Q: What does DFT (r2SCAN) give for P on O's site in HfZrO4 [P-1] (an ordered alloy, on the 2i site with 1 Hf + 2 Zr + 1 O neighbours at a mean 2.20 Å)?
A: The d_NN(P–O) at q = +7 is 1.52 Å and the displacement of P from the lattice site in charge state +7 is 2.14 Å.

Q: What does r2SCAN+rVV10 give for the reaction BCl3 → BCl2* + Cl* (dissociative adsorption) on bare β-Si3N4(0001) (1.50 nm² supercell)?
A: The pre-reaction HOMO level of the slab relative to E_vac is -6.21 eV, the E_LUMO − E_vac of the slab before reaction is -3.34 eV and the Δμ (outward, per cell), adsorbed products minus pre-step surface is 0.24 e Å.

Task: estimate the r2SCAN ΔSCF result for the nearest metal to an H on metal at an O vacancy holding one H (charge +1) in amorphous 10:1:1 indium-gallium-zinc oxide (remark: not checked against measurements; a learned potential made the glass).
Answer: In 3d binding energy shift scatter (1σ, 15 sites where the selected atom is In) 0.17 eV

Task: estimate the LDA on rescaled PBEsol geometries result for the ledge along [1-12] on the (110)-oriented surface of metallic rhodium [Fm-3m] (no reconstruction, monolayer-high, from the (7 5 -1) vicinal surface with 6.5 Å wide terraces) (remark: the same calculation in r2SCAN+rVV10 missed its lab check).
Answer: ledge formation energy per edge repeat unit 304 meV and step energy per unit length 66.1 meV/Å

Task: estimate the DD-r2SCAN result for a F atom occupying a N lattice site paired with a Mg atom occupying a Ga lattice site in wurtzite gallium(III) nitride (charge-state-specific ground-state geometry) (remark: not checked against measurements).
Answer: lowest principal value of the force dipole tensor at defect charge q = -1, Fermi level at the top of the valence band (positive when it dilates the crystal) 0.9 eV, P_2 (principal elastic dipole components ordered P_1 ≤ P_2 ≤ P_3, positive = expansive), q = -1, E_F = E_VBM 9.7 eV and largest principal value of the elastic dipole tensor in charge state -1 with the Fermi level at the VBM (positive for lattice expansion) 16.7 eV

Q: What does r2SCAN on HSE06 geometries give for As on Si's site next to S on O's site in α-quartz SiO2 [P3221] (charge 0, spin 1/2, about C1 symmetry, nucleus: O with 1 Si at 1.63 Å and 1 As at 1.79 Å, 4.02 Å from the atom with the most spin)?
A: The C_Q(¹⁷O) is -6.07 MHz and the net unpaired spin inside the atomic Voronoi polyhedron is 0.185 electrons.

Task: estimate the r2SCAN+rVV10 result for the reaction Ga(C2H5)3(g) + NH2* → NH(Ga(C2H5)2)* + C2H6(g) (exchange with a surface group; the two bonds swap partners) at a surface Al atom on otherwise uncovered (10-10) surface of AlN (neighbouring N site occupied by H, cell area 1.23 nm²) (remark: not checked against measurements).
Answer: pre-reaction adsorption energy, negative when bound -2.19 eV, ΔE_rxn from the separated reactants to the separated products -1.71 eV, reaction energy to the adsorbed product state, referenced to the separated reactants, before desorption -1.97 eV and desorption energy of the gaseous product 0.26 eV

Q: What does DFT (r2SCAN) give for zirconium disilicide [Cmcm] (C49-type, c < a < b, uniaxial tensile stress along [001], other stress components zero) (remark: past the first instability in r2SCAN)?
A: The transverse strain along [100] at 25% tensile strain is -5.0 % and the transverse strain along [100] at 27.5% tensile strain is -6.3 %.

Q: What does r2SCAN on HSE06 geometries give for a C atom occupying an Al lattice site paired with a Ca atom occupying an Al lattice site in alpha-aluminium oxide (charge state -3, total spin 1/2, approximate point group C1)?
A: The N↑ − N↓ summed over all Al atoms is 0.04 electrons, the N↑ − N↓ summed over all C atoms is 0.74 electrons, the N↑ − N↓ summed over all Ca atoms is 0.00 electrons and the N↑ − N↓ summed over all O atoms is 0.23 electrons.

Task: estimate the transition-state theory on PBE0-D3(BJ) result for the gas-phase reaction Mg(Me-amd)2 + H2O → Mg(OH)(Me-amd) + HMe-amd (Me-amd: N,N'-dimethylacetamidinato) (remark: not checked against measurements; the saddle lies below the separated products; the reactants first form a complex; the barrier from the reactants' complex may be much higher).
Answer: log10 of the pseudo-first-order rate coefficient (s⁻¹) at 200 °C under 100 Pa of the co-reactant 4.1, log10 of the pseudo-first-order rate coefficient (s⁻¹) at 300 °C under 100 Pa of the co-reactant 5.1 and log10 of the pseudo-first-order rate coefficient (s⁻¹) at 400 °C under 100 Pa of the co-reactant 5.9

Task: estimate the r2SCAN ΔSCF on r2SCAN+rVV10 geometries result for an O atom (bonded to H and C) of intact adsorbed acetic acid on bare Si(111), with adatoms and rest atoms (2×2) (coverage 0.65 per nm²) (remark: the real surface's full reconstruction is left out; at best metastable, as a reacted form is lower; a bond of the surface opens).
Answer: binding energy E_b of the oxygen 1s level with respect to the vacuum level of the surface without adsorbates (calibrated to one measured line) 537.69 eV

Q: What does PBEsol (partly with r2SCAN force constants) + T-matrix and Boltzmann transport give for a Mo atom occupying a Si lattice site in 4H-carborundum [P63mc] (4H, Si(k) site, charge state +1, 1 unpaired electron, free-carrier scattering neglected, defect concentration 1×10²⁰ cm⁻³, directionally averaged) (remark: the same calculation in r2SCAN missed its lab check on dopants that give free carriers; the defect's scattering is probably a little low; leaves out scattering by the defect's spin or reorientation; rough, as its electronic state depends on the k-points; the force constants are rough; sensitive to a small gap between the defect's levels)?
A: The relative reduction in κ_ph (300 K) is 65 % and the 1/κ_defective − 1/κ_pristine at 300 K is 4.4 m K/kW.

Task: estimate the ωB97M-V/SMD//B3LYP-D4 with no outer waters result for [Ge(C2O4)2(OH)2]2- (solvent: water) (octahedral, singlet, ligand bound by 4 carboxyl O; ligand, in any protonation state: oxalate).
Answer: IAO charge on Ge 1.70 e, mean intrinsic atomic orbital charge per oxalate ligand -1.34 e, mean IAO charge of the hydroxo ligands -0.51 e and highest IAO charge on any H atom 0.399 e

Task: estimate the optB86b-vdW on r2SCAN geometries result for Ta solute in Mo3Al [Pm-3n] (chemical potentials bounded by the elemental phases or spontaneous vacancy formation, competing compounds not considered) (remark: the same calculation in r2SCAN missed its lab check; this route is in doubt).
Answer: Mo-rich equilibrium activation enthalpy of diffusion via V_Mo, with its most stable site as the zero of energy 6.60 eV and Al-rich equilibrium activation enthalpy of diffusion via V_Mo, with its most stable site as the zero of energy 6.30 eV

Q: What does DFT (r2SCAN) give for an O atom (bonded to 2 In and 2 Zn; 3.48 Å from the defect) at an O vacancy (charge 0; the missing O was bonded to 1 In, 1 Ga and 2 Zn; nearest metals Ga at 1.6 Å, In at 1.6 Å, Zn at 2.7 Å, Zn at 2.9 Å and Ga at 3.1 Å) in amorphous 1:1:2 indium-gallium-zinc oxide (remark: not checked against measurements; a learned potential made the glass; with the core hole its sign may differ)?
A: The O 1s XPS binding energy shift (initial-state approximation) referenced to the mean of all O sites in the defect-free film is 0.10 eV and the O 1s binding energy shift in the initial-state approximation, relative to the same atom without the defect is 0.04 eV.

Task: estimate the HSE06-D3(BJ)//r2SCAN+rVV10 with a ωB97M-V cluster correction result for the etch step (*Ge)(*GeH)Ge(OH)2 + H2O(g) + NH3(g) → (*Ge)Ge(OH)3 + *GeH2 + NH3(g) (H2O breaking the Ge-Ge chain bond, with NH3 as the proton's relay; once the site has reacted with 1 H2O) on (110) surface of germanium with every outermost atom terminated by a single hydrogen atom (1.36 nm² surface cell) (remark: not checked against measurements).
Answer: co-adsorption energy of the two reactant molecules (negative if bound) -0.91 eV, ΔE (separated reactants → separated products) 0.40 eV, E(adsorbed products) − E(separated reactants) 0.20 eV and desorption energy of the gas-phase product 0.20 eV